Calculated properties

At the GGA-PBEsol level, ⅓ Br + ⅓ CN + ⅓ I on the Si face of 3C-SiC(111) at +3% strain (remark: counted from the hydrogen-terminated face) shows an induced surface stress of -6.00 N/m. At the VASP (PBE, rigid bands) level, F|Ge1Si1|Br at −1% strain with 12.5×10¹² electrons per cm² shows a bandgap Stark shift of 54 meV. According to r²SCAN, RaPdAs (P2<sub>1</sub>3, no. 198) has an E<sub>f</sub> of -1.0 eV/atom. At the HSE (33% exact exchange) defect and phase energies in mass action level, 550 °C-annealed GaP with an AlP content of 40% and beryllium doping of 10^18.3 cm⁻³ (growth conditions: 1000 °C, anion share 0.5, 10^−1 bar hydrogen) shows a supersaturation (μ − μ<sub>sat</sub>) of -0.380 eV. According to r²SCAN, Tb<sub>2</sub>ThAl<sub>6</sub> (I4<sub>1</sub>/amd, no. 141) (remark: 4f moments left out) has a magnetization M of 0.0 μB per atom. At the r²SCAN level, Pd2Sb (Cmc21) shows a ρ of 10.53 g/cc, a decomposition energy ΔE<sub>d</sub> (compound minus competing phases) of -2 meV atom⁻¹, an E<sub>coh</sub> of 4.03 eV/atom and a DOS at E<sub>F</sub> of 0.24 per eV per atom. In experiments on it, the density is 10.694 g/cm³ (naldrettite, calculated from X-ray cell). At the r2SCAN+rVV10 level, Zr<sub>2</sub>AsS<sub>2</sub> (R-3m, no. 166) shows a magnetization M of 0.0 μB per atom. According to r2SCAN+rVV10, CuAlGeTe<sub>4</sub> (I-4, no. 82) has a computed bandgap energy of 0.4 eV. According to r²SCAN, interstitial O in Rb5GdO4 (Pmmn) has an E<sub>bind</sub> (single O interstitial) of 0.68 eV, a relaxation volume Ω<sub>rel</sub> of an interstitial oxygen atom of 3.9 Å³ and a change in total magnetic moment of the cell on adding one O atom of 0.00 Bohr magnetons. At the optB86b-vdW level, potassium thiogallate (C2/c, no. 15) (non-spin-polarized) shows a ρ of 2.75 g/cc. According to HSE06, with the vacuum from r2SCAN+rVV10, the (10-10) surface of Pb3(AsO4)Br3 (R3m) has an ionisation potential at the HSE06 level of 6.74 eV and an electron affinity χ of the lowest-energy surface calculated with HSE06 of 2.22 eV. According to r2SCAN+rVV10, AgNbS2 (P63/mmc) has a magnetization M of 0.0 μB per atom. According to r²SCAN, CoNiP (Pnma, no. 62) has a magnetization M of 0.0 μB per atom. At the r²SCAN level, CaNiPtSi<sub>2</sub> (I4mm, no. 107) (non-spin-polarized) shows an atomic volume of 16 Å³/atom. According to r²SCAN, BaZrN<sub>2</sub> (P4/nmm, no. 129) has an E<sub>f</sub> of -1.5 eV/atom. According to VASP (PBEsol with hybrid band edges), 4H-SiC, doped with 10^19.5 cm⁻³ Al, grown at 2050 °C with anion share 1 has a log10 hole carrier concentration (cm-3) of 17.09, a common logarithm of the compensating charge per cubic centimetre of 16.35 and a supersaturation (μ − μ<sub>sat</sub>) of -0.521 eV. At the diode avalanche simulation with ionisation coefficients from HSE06-matched PBE bands and PBE phonons level, a 1.06-micron InP layer with 3E16/cm³ doping shows a breakdown voltage of 45.0 V. According to r²SCAN, a Zr<sub>9</sub>Ni<sub>11</sub>(101) slab (I4/m, no. 87) (non-spin-polarized) has a surface formation energy of 1.8 J/m². At the rev-vdW-DF2 level, K<sub>2</sub>HfI<sub>6</sub> (P-3, no. 147) shows a decomposition energy ΔE<sub>d</sub> (compound minus competing phases) of 33 meV atom⁻¹. According to r²SCAN, IrPtSnP (I4mm, no. 107) has a magnetization M of 0.0 μB per atom. At the DFT code (PBEsol) level, MoS2: monolayer MoS2 with 1 C added and 2 S removed, structure de7930 shows an energy relative to the initial configuration of 1.63 eV. According to r2SCAN+rVV10, LiAgF<sub>6</sub> (P-31c, no. 163) has a ρ of 3.79 g/cc, a decomposition energy ΔE<sub>d</sub> (compound minus competing phases) of 32 meV atom⁻¹ and an E<sub>coh</sub> of 2.71 eV/atom. According to r²SCAN, K4MgCdO4 (C2) has an E<sub>f</sub> of -1.6 eV/atom. At the r²SCAN level, Sc<sub>2</sub>CF<sub>2</sub> (P-3m1, no. 164) shows a computed bandgap energy of 1.3 eV.